At the r2SCAN on r2SCAN+rVV10 geometries level, a surface Ir atom (bonded to 9 Ir, and to N of the adsorbate; 0.1 Å above the adsorbate-free surface's top heavy atom; one of 2 alike) beside reacted SiH(NMe2)3 (split into C6H18N3Si (on Ir) and H (on Ir)) on Ir(111) (clean surface) (coverage 0.98 per nm²) (remark: other products may be lower) shows a Bader charge on Ir in the ground state of 0.07 e and a Bader charge on core-ionised Ir, counting the hole's positive charge of -0.09 e.